Calculated properties

MgO (magnesium oxide) in Fm-3m, #225, neutral Li at an interstitial site, 54-atom cell, Mg-rich by PET-OMat-S+D3(BJ) (machine-learned potential) -> formation energy E_f 3.92 eV